At the binary-encounter-Bethe (BEB) theory on Hartree-Fock orbitals with an ωB97M-V threshold level, gaseous SF3Br (name: bromotrifluorosulfur) (remark: not checked against measurements) shows an electron-impact TICS at 12 eV of 0.0233 Å² and an electron-impact TICS at 15 eV of 0.584 Å². At the RPBE on r²SCAN geometries level, vacancy-mediated migration of Ni in hexagonal MoC in No. 187 (substituting for Mo, as a complex with a vacant Mo site) (remark: the same calculation in r2SCAN missed its lab check) shows a Q at fixed vacancy concentration of 2.29 eV.